Computed values

A 2D sheet of VPt3Se8 (space group P-3m1, No. 164) (layer count 2) was studied in PBE+D3(BJ), where its mean distance to the nearest neighbour equals 2.503 Å, its height between the outermost atoms equals 7.815 Å and its mean spacing of the layers equals 5.063 Å.
a BaMg2(10-10) slab (space group P63/mmc, No. 194) (5.7 Å slab) was studied in PBEsol, where its density of states within about 0.2 eV of the Fermi level equals 1.086 states/eV per atom.